Relaxed structures from a DFT study of an O vacancy near the interface of HfSiO4 on Si(001)

They can include metastable forms and reference structures, such as a clean host or a free molecule. Learned potentials proposed many of the starting structures, and made any amorphous part.

A periodic cell (H4Hf19O87Si123, charge +2), relaxed in r2SCAN:
233
Lattice="10.8885 0 0 0 10.8885 0 -1.2979 0.0441 32.6726" pbc="T T T"
O 1.194 3.939 0.03
O 3.564 6.799 0.004
O 9.22 1.439 0.056
Si 4.811 5.768 0.397
Si 0.228 5.208 0.465
Si 5.645 10.27 0.485
Si 8.063 2.498 0.559
Si 7.434 8.66 0.618
Si 10.327 0.38 0.67
Si 2.262 2.876 0.717
Si 2.555 7.908 0.733
Si 9.291 4.173 1.692
Si 6.489 1.254 1.773
Si 6.439 6.875 1.761
Si 3.84 9.53 1.845
Si 3.839 4.14 1.865
Si 9.194 9.583 1.864
Si 1.022 1.426 2.033
Si 1.099 6.715 2.058
Si 5.188 2.698 3.139
Si 7.876 5.494 3.063
Si 10.562 8.184 3.207
Si 2.454 10.891 3.212
Si 7.869 0.036 3.274
Si 10.56 2.858 3.271
Si 5.125 8.149 3.267
Si 2.512 5.42 3.368
Si 6.56 4.097 4.485
Si 9.189 6.825 4.542
Si 3.802 1.391 4.557
Si 9.228 1.433 4.599
Si 1.081 9.53 4.561
Si 6.503 9.539 4.605
Si 1.073 4.108 4.669
Si 3.824 6.826 4.683
Si 5.147 0.033 5.943
Si 10.62 0.042 5.91
Si 7.877 2.782 5.941
Si 5.221 5.437 5.934
Si 10.577 5.504 5.948
Si 2.443 2.716 5.967
Si 2.429 8.203 5.973
Si 7.868 8.176 5.952
Si 1.081 1.363 7.329
Si 6.519 1.405 7.288
Si 3.826 4.1 7.287
Si 9.24 4.125 7.321
Si 1.059 6.85 7.314
Si 6.536 6.808 7.337
Si 3.794 9.567 7.329
Si 9.256 9.563 7.271
Si 7.89 0.034 8.627
Si 2.451 5.474 8.629
Si 2.441 0.024 8.709
Si -0.281 2.75 8.669
Si 5.181 2.761 8.663
Si 7.899 5.469 8.713
Si -0.281 8.224 8.663
Si 5.16 8.188 8.678
Si 3.832 1.411 10.021
Si 9.226 1.383 10.019
Si 1.107 4.122 10.005
Si 3.784 6.822 10.034
Si 9.268 6.863 10.033
Si 6.551 9.563 10.013
Si 6.522 4.104 10.069
Si 1.074 9.546 10.066
Si -0.308 0.033 11.388
Si 5.197 0.048 11.366
Si 7.879 2.721 11.422
Si 2.49 2.788 11.367
Si -0.238 5.502 11.361
Si 5.153 5.484 11.413
Si 2.433 8.166 11.425
Si 7.906 8.211 11.396
Si 1.105 1.416 12.653
Si 9.28 4.142 12.679
Si 6.532 6.858 12.748
Si 3.846 9.562 12.699
Si 6.511 1.362 12.822
Si 3.808 4.132 12.809
Si 1.081 6.807 12.829
Si 9.248 9.56 12.797
Si 2.441 0.028 13.981
Si -0.18 2.831 13.987
Si 7.897 5.453 14.049
Si 5.209 8.271 14.117
Si 5.144 2.748 14.178
Si 2.466 5.48 14.228
Si -0.31 8.17 14.174
Si 7.872 10.874 14.196
Si 9.335 1.475 15.264
Si 3.687 1.363 15.441
Si 1.161 9.553 15.412
Si 6.551 4.126 15.48
Si 9.14 6.837 15.51
Si 3.904 6.884 15.51
Si 1.093 4.093 15.567
Si 6.557 9.499 15.684
Si -0.097 0.226 16.577
Si 8.24 2.998 16.652
Si 5.646 5.898 16.72
Si -0.542 5.292 16.762
Si 2.802 8.517 16.787
Si 4.908 10.785 16.769
Si 2.123 2.413 16.9
Si 7.346 7.566 16.931
O 9.234 4.189 17.223
O 0.979 1.252 17.345
O 3.881 9.626 17.546
H 9.972 10.435 17.623
O 5.356 0.871 18.023
O 7.968 2.13 17.99
H 5.245 5.509 18.098
O 0 6.021 18.146
O 2.218 8.055 18.293
O 2.631 2.791 18.39
O 7.626 7.59 18.58
Hf 0.815 7.204 19.412
Si 4.826 1.003 19.524
Hf 9.172 1.823 19.488
O -0.053 2.93 19.598
O 3.264 0.497 19.663
O -0.094 0.322 19.776
Hf 1.555 1.968 19.932
O 9.991 8.383 19.946
Hf 3.282 9.35 19.916
O 8.116 0.197 20.047
O 5.131 2.388 20.261
O 4.41 4.929 20.324
O 4.248 7.678 20.302
O 5.498 10.613 20.35
O 1.347 9.131 20.366
Hf 8.057 7.456 20.492
Si -0.171 9.786 20.54
O 2.061 6.254 20.566
O 8.362 3.027 20.804
Si 3.665 6.26 20.864
Si 6.993 10.615 21.048
Si 4.229 3.487 21.058
O 2.7 3.082 21.15
O 7.386 9.06 21.379
O 6.784 6.396 21.649
O 1.527 0.834 21.912
O 3.246 9.718 22.035
O -0.658 10.003 22.059
Si 9.065 3.27 22.219
O 7.004 0.65 22.372
O 9.585 4.787 22.361
O 9.116 7.381 22.351
O 3.999 6.28 22.467
O -0.694 2.176 22.551
O 4.891 3.69 22.599
Si 2.765 0.225 22.775
O 5.535 9.235 23.049
O 3.94 1.233 23.175
Hf -0.06 0.426 23.343
O 7.809 3.037 23.313
Hf 6.005 5.401 23.282
Si 9.339 6.081 23.302
Hf 3.951 8.139 23.396
Hf 7.131 8.167 23.396
Si 7.54 1.458 23.64
O 1.847 7.897 23.857
O 7.882 5.997 24.041
O 1.923 10.788 24.148
O 5.569 7.062 24.224
O 8.837 0.774 24.295
O -0.283 6.229 24.279
Hf 4.467 2.709 24.389
O 6.288 1.492 24.729
Si 1.133 6.793 24.818
O 7.749 9.181 24.869
O -0.208 9.975 24.978
O 5.485 4.429 25.103
O 2.206 5.596 25.092
O 2.801 3.106 25.303
O 3.726 8.826 25.288
Hf 1.675 9.383 25.796
Hf 8.97 10.246 25.916
Si 2.35 4.405 26.179
O 0.932 7.622 26.202
Si 6.006 1.085 26.339
O 4.962 10.79 26.29
Si 4.493 9.285 26.648
O 5.297 2.456 26.763
O 7.381 0.64 26.993
O 9.779 1.124 26.99
O 0.932 4.284 26.962
Hf 5.599 4.435 27.203
O 5.701 8.37 27.179
O 3.48 4.657 27.349
O 1.057 10.498 27.305
O 8.977 9.111 27.506
O 3.22 9.313 27.611
O 7.531 4.581 27.693
Si 0.16 0.744 27.885
O 1.133 1.983 28.345
O 5.134 6.162 28.52
Si 5.757 7.671 28.676
Hf 8.361 1.059 28.758
Hf 0.519 4.057 28.816
O 9.488 3.135 28.912
O 3.624 0.859 28.993
Si 8.57 4.538 28.962
O -1.006 5.546 29.042
Si 8.437 8.843 29.002
O 7.339 7.638 29.074
O -0.628 0.331 29.264
O 5.175 3.79 29.357
Si 2.367 1.679 29.494
O 7.792 10.228 29.529
O 1.558 5.686 29.629
O 7 2.052 29.656
Hf 3.588 5.074 29.664
O 4.823 8.479 29.686
O 2.403 3.295 29.833
Hf 3.334 9.806 29.754
O -1.106 8.496 29.892
O 1.624 8.743 29.967
Si 6.423 3.378 30.349
O 7.608 4.515 30.274
O 1.658 0.593 30.492
Hf 0.16 7.011 30.464
Hf 0.208 10.084 30.776
O 3.955 5.375 31.525
O 3.886 10.334 31.593
O -0.995 6.081 31.719
O 6.008 3.141 31.878
H 6.551 8.325 31.911
O -1.017 10.832 32.045
O 0.369 8.416 32.084
H 1.64 2.206 32.279

A periodic cell (H4Hf19O87Si123), relaxed in r2SCAN:
233
Lattice="10.8885 0 0 0 10.8885 0 -1.2979 0.0441 32.6726" pbc="T T T"
O 1.192 3.92 0.039
O 3.574 6.79 0.016
O 9.234 1.421 0.07
Si 4.822 5.757 0.385
Si 0.239 5.203 0.454
Si 5.647 10.258 0.479
Si 8.083 2.489 0.564
Si 7.434 8.646 0.621
Si 10.341 0.359 0.672
Si 2.264 2.861 0.722
Si 2.558 7.899 0.726
Si 9.302 4.165 1.694
Si 6.494 1.244 1.765
Si 6.439 6.86 1.763
Si 3.841 9.517 1.844
Si 3.844 4.13 1.859
Si 9.195 9.568 1.865
Si 1.025 1.411 2.04
Si 1.102 6.706 2.053
Si 5.186 2.682 3.134
Si 7.874 5.477 3.063
Si 10.558 8.166 3.206
Si 2.453 10.872 3.214
Si 7.865 0.022 3.271
Si 10.559 2.844 3.274
Si 5.12 8.133 3.267
Si 2.509 5.405 3.363
Si 6.553 4.082 4.483
Si 9.182 6.809 4.542
Si 3.797 1.375 4.555
Si 9.219 1.42 4.598
Si 1.072 9.515 4.56
Si 6.496 9.524 4.603
Si 1.071 4.095 4.668
Si 3.815 6.812 4.683
Si 5.136 0.015 5.941
Si 10.607 0.024 5.908
Si 7.864 2.764 5.941
Si 5.209 5.419 5.931
Si 10.567 5.486 5.945
Si 7.857 8.158 5.948
Si 2.434 2.698 5.964
Si 2.414 8.185 5.972
Si 1.067 1.347 7.325
Si 6.503 1.388 7.287
Si 3.812 4.083 7.286
Si 9.227 4.11 7.319
Si 1.041 6.833 7.314
Si 6.521 6.792 7.333
Si 9.24 9.545 7.269
Si 3.777 9.551 7.326
Si 7.869 0.012 8.623
Si 2.432 5.455 8.623
Si -0.298 2.732 8.663
Si 5.16 2.74 8.662
Si 7.88 5.451 8.709
Si -0.306 8.202 8.663
Si 5.139 8.168 8.672
Si 2.42 10.894 8.706
Si 3.805 1.393 10.023
Si 9.204 1.365 10.009
Si 1.085 4.106 10
Si 3.762 6.802 10.029
Si 9.236 6.848 10.038
Si 6.522 9.545 10.009
Si 6.502 4.085 10.062
Si 1.05 9.524 10.06
Si 5.164 0.024 11.365
Si 7.854 2.697 11.41
Si 2.464 2.775 11.365
Si -0.265 5.482 11.354
Si 5.13 5.463 11.405
Si 2.406 8.145 11.416
Si 7.859 8.191 11.401
Si -0.338 10.897 11.376
Si 1.073 1.394 12.635
Si 9.25 4.117 12.666
Si 3.812 9.535 12.699
Si 6.481 1.342 12.812
Si 3.792 4.116 12.807
Si 1.054 6.787 12.818
Si 6.482 6.837 12.763
Si 9.203 9.549 12.785
Si -0.22 2.794 13.969
Si 7.87 5.431 14.034
Si 2.406 10.901 13.963
Si -0.355 8.152 14.142
Si 5.137 8.232 14.145
Si 5.128 2.728 14.177
Si 2.446 5.465 14.214
Si 7.821 10.85 14.194
Si 9.271 1.468 15.26
Si 3.67 1.331 15.424
Si 1.097 9.548 15.365
Si 1.074 4.057 15.513
Si 6.53 4.12 15.481
Si 9.115 6.811 15.482
Si 3.8 6.882 15.568
Si 6.508 9.461 15.679
Si -0.155 0.213 16.547
Si 8.24 3.023 16.67
Si -0.497 5.302 16.714
Si 5.594 5.888 16.703
Si 2.628 8.521 16.841
Si 4.851 10.733 16.774
Si 2.103 2.386 16.863
Si 7.324 7.529 16.911
O 9.277 4.195 17.192
O 0.936 1.25 17.258
O 3.794 9.601 17.497
H 9.952 10.435 17.623
O 5.321 0.801 18.022
O 7.982 2.184 18.026
O 0.193 6.058 17.973
H 5.238 5.467 18.081
O 1.926 8.268 18.316
O 2.631 2.729 18.352
O 7.618 7.53 18.528
Hf 9.222 1.935 19.521
Si 4.861 0.941 19.557
O 0.018 3.008 19.607
Hf 0.417 7.077 19.603
O 3.295 0.43 19.716
O 0.011 0.423 19.772
O 9.817 8.69 19.791
Hf 1.586 1.983 19.947
Hf 3.01 9.28 19.861
O 8.265 0.301 20.144
O 5.103 2.409 20.179
O 4.08 7.683 20.211
O 4.328 4.97 20.265
Hf 8.245 7.373 20.4
O 5.656 10.683 20.389
Si -0.252 9.894 20.528
O 1.923 6.232 20.594
O 1.172 9.037 20.554
O 8.421 3.142 20.84
Si 3.524 6.273 20.828
Si 4.234 3.522 20.982
Si 7.127 10.62 21.095
O 2.721 3.089 21.172
O 7.54 9.088 21.412
O 6.861 6.401 21.686
O 1.538 0.864 21.938
O 3.204 9.69 22.044
O -0.721 10.148 22.06
Si 9.102 3.342 22.274
O 7.068 0.67 22.429
O 3.962 6.319 22.412
O 4.93 3.723 22.522
O 9.663 4.818 22.506
O 9.153 7.469 22.481
O -0.677 2.223 22.592
Si 2.773 0.202 22.763
O 5.545 9.233 22.984
O 3.973 1.206 23.13
Hf 6.075 5.434 23.239
O 7.821 3.082 23.342
Hf 7.178 8.181 23.308
Hf -0.04 0.475 23.36
Si 9.372 6.144 23.381
Hf 3.979 8.152 23.36
Si 7.576 1.502 23.677
O 1.858 7.927 23.938
O 7.903 6.014 24.1
Hf 4.497 2.726 24.249
O 5.582 7.063 24.182
O 1.95 10.819 24.165
O 8.863 0.843 24.375
O -0.273 6.264 24.407
O 6.289 1.558 24.758
O 7.743 9.199 24.841
Si 1.163 6.803 24.887
O -0.184 9.972 24.983
O 5.518 4.391 25.101
O 2.248 5.599 25.11
O 2.882 3.101 25.283
O 3.773 8.876 25.277
Hf 1.705 9.387 25.769
Hf 8.97 10.222 25.882
Si 2.413 4.388 26.164
O 1.01 7.625 26.285
O 4.968 10.851 26.323
Si 6.041 1.121 26.366
Si 4.53 9.324 26.636
O 5.454 2.477 26.95
O 0.992 4.249 26.949
O 7.415 0.605 26.982
O 9.808 1.126 26.998
Hf 5.654 4.448 27.149
O 5.74 8.415 27.188
O 1.109 10.502 27.312
O 3.528 4.635 27.355
O 9.003 9.107 27.503
O 3.276 9.318 27.628
O 7.58 4.629 27.695
Si 0.189 0.733 27.878
O 1.155 1.975 28.362
O 5.151 6.184 28.508
Hf 8.391 1.055 28.732
Si 5.778 7.689 28.668
Hf 0.563 4.053 28.797
O 9.53 3.155 28.898
O 3.645 0.857 29.019
Si 8.61 4.557 28.956
O -0.96 5.564 29.043
Si 8.457 8.848 28.991
O 7.357 7.645 29.082
O -0.605 0.323 29.262
O 5.22 3.818 29.402
Si 2.384 1.675 29.508
O 7.82 10.233 29.529
Hf 3.639 5.073 29.638
O 1.593 5.685 29.619
O 7.064 2.061 29.676
O 4.852 8.483 29.704
Hf 3.351 9.793 29.731
O 2.429 3.293 29.838
O -1.09 8.492 29.892
O 1.634 8.732 29.96
O 7.666 4.524 30.285
Si 6.477 3.389 30.355
Hf 0.18 6.999 30.431
O 1.67 0.591 30.508
Hf 0.224 10.075 30.766
O 3.97 5.381 31.52
O 3.892 10.32 31.593
O -0.964 6.073 31.713
O 6.054 3.149 31.887
H 6.553 8.306 31.917
O 0.384 8.406 32.077
O -0.997 10.812 32.053
H 1.638 2.188 32.286

A periodic cell (H4Hf19O87Si123, charge +2), relaxed in HSE06:
233
Lattice="10.8885 0 0 0 10.8885 0 -1.2979 0.0441 32.6726" pbc="T T T"
O 3.57 6.798 0.041
O 9.224 1.434 0.084
O 1.184 3.936 0.07
Si 4.81 5.763 0.42
Si 0.223 5.207 0.489
Si 5.637 10.265 0.509
Si 8.066 2.493 0.57
Si 10.324 0.373 0.697
Si 2.255 2.877 0.747
Si 7.425 8.662 0.651
Si 2.554 7.903 0.753
Si 9.287 4.17 1.709
Si 6.487 1.252 1.785
Si 6.436 6.871 1.784
Si 3.835 4.141 1.889
Si 3.836 9.524 1.869
Si 9.186 9.584 1.892
Si 1.018 1.422 2.057
Si 1.094 6.716 2.077
Si 7.874 5.492 3.079
Si 5.187 2.696 3.152
Si 10.558 8.184 3.225
Si 2.453 10.888 3.231
Si 7.861 0.039 3.291
Si 10.554 2.858 3.287
Si 5.121 8.145 3.284
Si 2.508 5.421 3.386
Si 6.558 4.095 4.496
Si 3.801 1.389 4.569
Si 9.223 1.434 4.612
Si 9.186 6.823 4.555
Si 1.078 9.529 4.574
Si 6.499 9.537 4.617
Si 1.069 4.107 4.681
Si 3.82 6.826 4.698
Si 10.617 0.042 5.917
Si 5.22 5.435 5.941
Si 5.144 0.032 5.952
Si 2.441 2.715 5.973
Si 7.874 2.783 5.951
Si 10.575 5.504 5.956
Si 2.426 8.203 5.982
Si 7.865 8.176 5.959
Si 1.079 1.363 7.332
Si 6.517 1.405 7.292
Si 3.824 4.1 7.29
Si 9.238 4.126 7.326
Si 1.057 6.85 7.319
Si 6.534 6.807 7.34
Si 3.791 9.568 7.334
Si 9.254 9.563 7.273
Si 7.889 0.034 8.625
Si 2.45 5.474 8.627
Si 2.438 0.025 8.709
Si -0.283 2.75 8.668
Si 5.179 2.762 8.662
Si 7.897 5.47 8.713
Si -0.283 8.225 8.662
Si 5.159 8.188 8.677
Si 3.83 1.412 10.016
Si 9.224 1.384 10.014
Si 1.107 4.122 10
Si 3.783 6.823 10.029
Si 9.267 6.864 10.028
Si 6.551 9.563 10.008
Si 6.52 4.104 10.065
Si 1.072 9.547 10.062
Si -0.238 5.504 11.35
Si -0.309 0.035 11.38
Si 5.196 0.05 11.354
Si 7.878 2.722 11.414
Si 2.49 2.791 11.359
Si 5.152 5.486 11.403
Si 2.432 8.168 11.416
Si 7.905 8.213 11.387
Si 1.105 1.418 12.64
Si 9.279 4.146 12.663
Si 6.531 6.859 12.735
Si 3.847 9.564 12.683
Si 6.507 1.363 12.809
Si 3.81 4.135 12.797
Si 1.08 6.808 12.815
Si 9.246 9.563 12.784
Si 2.445 0.032 13.961
Si -0.182 2.834 13.967
Si 7.898 5.456 14.03
Si 5.209 8.273 14.099
Si 5.145 2.751 14.163
Si 2.468 5.484 14.21
Si -0.31 8.173 14.154
Si 7.866 10.873 14.178
Si 9.327 1.479 15.238
Si 3.687 1.367 15.422
Si 1.164 9.557 15.383
Si 1.093 4.095 15.54
Si 6.557 4.13 15.46
Si 9.14 6.84 15.487
Si 3.906 6.89 15.488
Si 6.553 9.497 15.664
Si -0.101 0.23 16.537
Si 8.249 3.006 16.635
Si -0.535 5.3 16.732
Si 5.65 5.903 16.69
Si 2.803 8.526 16.765
Si 4.907 10.787 16.751
Si 2.115 2.412 16.872
Si 7.35 7.567 16.91
O 9.244 4.197 17.19
O 0.967 1.26 17.295
O 3.878 9.633 17.522
H 9.98 10.44 17.59
O 5.357 0.866 18.007
O 7.99 2.149 17.98
H 5.244 5.509 18.064
O 0.01 6.03 18.111
O 2.215 8.072 18.269
O 2.617 2.779 18.364
O 7.631 7.588 18.558
Hf 0.821 7.204 19.383
Si 4.837 1.008 19.509
Hf 9.185 1.821 19.479
O -0.042 2.919 19.603
O 3.279 0.499 19.654
O -0.086 0.313 19.758
Hf 1.57 1.97 19.925
O 9.999 8.38 19.93
Hf 3.282 9.353 19.902
O 8.125 0.201 20.041
O 5.134 2.398 20.24
O 4.42 4.938 20.318
O 4.245 7.682 20.271
O 5.513 10.631 20.339
O 1.351 9.123 20.351
O 2.07 6.259 20.536
Hf 8.053 7.466 20.473
Si -0.163 9.782 20.526
O 8.395 3.007 20.822
Si 3.668 6.27 20.845
Si 4.239 3.495 21.045
Si 7.004 10.623 21.04
O 2.714 3.088 21.132
O 7.388 9.067 21.369
O 6.781 6.421 21.644
O 1.536 0.833 21.903
O 3.253 9.721 22.027
O -0.642 10.001 22.043
Si 9.085 3.256 22.239
O 9.12 7.363 22.316
O 7.015 0.647 22.368
O 9.597 4.773 22.379
O 4 6.303 22.446
O -0.671 2.178 22.591
O 4.894 3.695 22.588
Si 2.77 0.226 22.767
O 5.54 9.236 23.058
O 3.931 1.24 23.182
Hf -0.051 0.414 23.34
O 7.823 3.02 23.321
Hf 5.999 5.409 23.269
Si 9.34 6.081 23.289
Hf 3.957 8.149 23.406
Hf 7.134 8.165 23.381
Si 7.546 1.446 23.64
O 1.858 7.897 23.881
O 7.879 6.004 24.018
O 1.924 10.779 24.134
O 5.568 7.063 24.212
O 8.835 0.753 24.294
O -0.29 6.252 24.271
Hf 4.472 2.716 24.387
O 6.287 1.479 24.722
Si 1.124 6.797 24.828
O 7.79 9.145 24.86
O -0.199 9.989 24.985
O 5.486 4.435 25.093
O 2.184 5.594 25.106
O 2.812 3.117 25.305
O 3.729 8.845 25.299
Hf 1.676 9.384 25.797
Hf 8.971 10.235 25.919
Si 2.35 4.404 26.187
O 0.919 7.63 26.204
Si 6.013 1.086 26.335
O 4.972 10.792 26.318
O 5.308 2.462 26.744
Si 4.488 9.291 26.665
O 7.389 0.644 26.986
O 9.778 1.113 27.009
O 0.942 4.266 26.977
Hf 5.596 4.44 27.206
O 5.684 8.361 27.191
O 1.059 10.507 27.302
O 3.484 4.659 27.352
O 8.973 9.115 27.521
O 3.216 9.322 27.623
O 7.527 4.583 27.699
Si 0.159 0.736 27.9
O 1.123 1.975 28.373
O 5.127 6.159 28.533
Si 5.745 7.669 28.686
Hf 8.363 1.055 28.76
Hf 0.514 4.051 28.825
O 9.482 3.131 28.912
O 3.607 0.855 29.029
Si 8.564 4.53 28.965
Si 8.43 8.845 29.013
O -1.01 5.532 29.054
O 7.325 7.648 29.082
O -0.631 0.321 29.275
O 5.176 3.794 29.368
Si 2.35 1.673 29.523
O 7.791 10.23 29.536
O 6.999 2.053 29.647
O 1.549 5.677 29.645
Hf 3.583 5.064 29.687
O 4.81 8.474 29.694
O 2.393 3.289 29.846
Hf 3.326 9.803 29.778
O -1.119 8.489 29.91
O 1.609 8.75 29.979
O 7.608 4.507 30.277
Si 6.426 3.371 30.352
O 1.644 0.592 30.522
Hf 0.147 7.004 30.48
Hf 0.194 10.078 30.798
O 3.941 5.367 31.546
O 3.876 10.319 31.62
O -0.992 6.073 31.741
O 6.023 3.128 31.882
H 6.544 8.329 31.946
O 0.377 8.404 32.095
O -1.022 10.815 32.077
H 1.627 2.214 32.303

A periodic cell (H4Hf19O87Si123, charge +1, net moment 1 μB), relaxed in HSE06:
233
Lattice="10.8885 0 0 0 10.8885 0 -1.2979 0.0441 32.6726" pbc="T T T"
O 3.572 6.783 0.046
O 9.228 1.414 0.089
O 1.176 3.918 0.075
Si 4.814 5.749 0.409
Si 0.225 5.199 0.477
Si 5.636 10.251 0.504
Si 8.074 2.48 0.567
Si 10.33 0.352 0.693
Si 2.249 2.861 0.748
Si 2.553 7.89 0.746
Si 7.42 8.645 0.652
Si 9.288 4.159 1.705
Si 6.485 1.24 1.777
Si 6.429 6.855 1.785
Si 3.832 4.128 1.882
Si 3.832 9.511 1.866
Si 9.181 9.569 1.889
Si 1.013 1.407 2.06
Si 1.09 6.705 2.07
Si 5.178 2.678 3.146
Si 7.865 5.472 3.076
Si 10.547 8.165 3.222
Si 2.443 10.868 3.23
Si 7.852 0.023 3.287
Si 10.545 2.842 3.286
Si 5.11 8.128 3.283
Si 2.498 5.405 3.379
Si 6.544 4.078 4.493
Si 3.789 1.373 4.565
Si 9.208 1.42 4.61
Si 9.172 6.805 4.552
Si 1.063 9.512 4.573
Si 6.486 9.522 4.612
Si 1.058 4.092 4.677
Si 3.804 6.81 4.696
Si 5.126 0.013 5.949
Si 10.597 0.023 5.914
Si 5.201 5.416 5.938
Si 2.424 2.696 5.969
Si 7.855 2.764 5.95
Si 10.558 5.484 5.953
Si 2.405 8.183 5.982
Si 7.847 8.157 5.955
Si 1.057 1.345 7.328
Si 6.494 1.386 7.291
Si 3.802 4.081 7.288
Si 9.218 4.109 7.324
Si 1.032 6.831 7.319
Si 6.512 6.79 7.337
Si 9.231 9.544 7.271
Si 3.768 9.55 7.332
Si 7.861 0.011 8.623
Si 2.424 5.453 8.625
Si -0.307 2.73 8.665
Si 5.151 2.739 8.662
Si 7.871 5.45 8.711
Si -0.314 8.203 8.663
Si 5.131 8.167 8.674
Si 2.41 10.894 8.707
Si 3.796 1.393 10.019
Si 9.195 1.364 10.008
Si 1.078 4.103 9.999
Si 3.753 6.801 10.025
Si 9.23 6.847 10.034
Si 6.516 9.544 10.007
Si 6.493 4.083 10.061
Si 1.041 9.526 10.059
Si -0.272 5.482 11.347
Si 5.157 0.025 11.357
Si 7.845 2.696 11.408
Si 2.457 2.771 11.364
Si 5.12 5.462 11.398
Si 2.399 8.145 11.41
Si 7.857 8.192 11.395
Si -0.346 10.899 11.374
Si 1.066 1.392 12.634
Si 9.244 4.12 12.656
Si 6.477 6.837 12.746
Si 3.807 9.537 12.688
Si 6.47 1.342 12.804
Si 3.784 4.116 12.8
Si 1.046 6.789 12.809
Si 9.198 9.55 12.781
Si -0.225 2.801 13.961
Si 7.857 5.43 14.02
Si 2.401 10.895 13.959
Si -0.358 8.154 14.135
Si 5.142 8.238 14.125
Si 5.118 2.728 14.169
Si 2.439 5.469 14.204
Si 7.808 10.85 14.184
Si 9.261 1.468 15.237
Si 3.658 1.334 15.414
Si 1.097 9.54 15.369
Si 1.069 4.067 15.508
Si 6.524 4.119 15.468
Si 9.101 6.815 15.461
Si 3.819 6.88 15.54
Si 6.497 9.463 15.673
Si -0.163 0.219 16.52
Si 8.233 3.02 16.654
Si -0.522 5.306 16.692
Si 5.6 5.89 16.691
Si 2.088 2.389 16.849
Si 2.659 8.508 16.826
Si 4.841 10.743 16.768
Si 7.322 7.535 16.903
O 0.914 1.264 17.224
O 9.261 4.2 17.172
O 3.781 9.612 17.516
H 9.948 10.45 17.608
O 5.32 0.818 18.006
O 7.995 2.184 18.013
O 0.107 6.075 17.985
H 5.228 5.474 18.066
O 2.615 2.721 18.338
O 2 8.18 18.318
O 7.635 7.537 18.526
Si 4.879 0.979 19.541
Hf 9.243 1.911 19.495
Hf 0.553 7.15 19.517
O 0.021 2.996 19.612
O 3.322 0.459 19.717
O 0.021 0.414 19.758
O 9.881 8.626 19.828
Hf 3.097 9.314 19.87
Hf 1.603 1.998 19.956
O 8.295 0.257 20.105
O 5.125 2.433 20.183
O 4.157 7.709 20.209
O 4.381 4.982 20.28
Hf 8.194 7.4 20.416
O 5.672 10.71 20.364
O 1.999 6.284 20.534
O 1.233 9.08 20.491
Si -0.218 9.893 20.526
O 8.449 3.081 20.844
Si 3.597 6.301 20.817
Si 4.26 3.536 21.004
Si 7.143 10.631 21.061
O 2.742 3.12 21.155
O 7.504 9.077 21.366
O 6.848 6.427 21.661
O 1.564 0.872 21.932
O 3.241 9.717 22.034
O -0.679 10.133 22.051
Si 9.127 3.317 22.27
O 7.122 0.653 22.403
O 9.649 4.82 22.442
O 3.986 6.346 22.406
O 9.162 7.442 22.402
O 4.939 3.73 22.545
O -0.632 2.236 22.623
Si 2.798 0.227 22.766
O 5.564 9.251 23.008
O 3.976 1.238 23.157
Hf 6.066 5.443 23.243
O 7.852 3.061 23.336
Si 9.378 6.137 23.333
Hf 7.181 8.193 23.315
Hf -0.015 0.472 23.365
Hf 3.992 8.172 23.379
Si 7.603 1.484 23.665
O 1.881 7.925 23.927
O 7.913 6.029 24.053
O 5.598 7.08 24.176
O 1.965 10.811 24.152
Hf 4.515 2.738 24.311
O -0.261 6.272 24.339
O 8.889 0.826 24.36
O 6.316 1.524 24.73
O 7.802 9.187 24.826
Si 1.161 6.811 24.867
O -0.164 9.995 24.987
O 5.525 4.433 25.091
O 2.228 5.605 25.118
O 2.876 3.124 25.285
O 3.774 8.871 25.291
Hf 1.712 9.392 25.782
Hf 8.992 10.229 25.898
Si 2.4 4.399 26.175
Si 6.05 1.11 26.339
O 0.978 7.638 26.251
O 5 10.823 26.322
Si 4.529 9.314 26.654
O 5.391 2.477 26.82
O 7.423 0.636 26.98
O 9.811 1.114 27.016
O 0.989 4.245 26.963
Hf 5.638 4.449 27.169
O 5.722 8.385 27.194
O 1.103 10.505 27.312
O 3.522 4.649 27.356
O 8.995 9.113 27.514
O 3.268 9.332 27.629
O 7.564 4.603 27.7
Si 0.19 0.727 27.899
O 1.147 1.97 28.382
O 5.149 6.17 28.526
Hf 8.393 1.054 28.744
Si 5.769 7.678 28.682
Hf 0.549 4.048 28.808
O 9.516 3.14 28.905
O 3.631 0.855 29.047
Si 8.596 4.537 28.962
Si 8.451 8.848 29.001
O -0.976 5.541 29.053
O 7.347 7.651 29.087
O -0.606 0.315 29.277
O 5.208 3.806 29.387
Si 2.37 1.671 29.532
O 7.818 10.233 29.532
O 1.577 5.676 29.634
O 7.042 2.057 29.653
Hf 3.621 5.063 29.666
O 4.837 8.474 29.702
O 2.417 3.289 29.848
Hf 3.345 9.794 29.759
O -1.099 8.486 29.903
O 1.625 8.743 29.974
O 7.647 4.508 30.282
Si 6.462 3.374 30.35
O 1.659 0.591 30.53
Hf 0.163 6.992 30.455
Hf 0.214 10.07 30.79
O 3.953 5.367 31.541
O 3.883 10.305 31.619
O -0.972 6.063 31.733
O 6.05 3.127 31.88
H 6.539 8.308 31.949
O 0.388 8.392 32.087
O -1.006 10.796 32.082
H 1.619 2.195 32.306
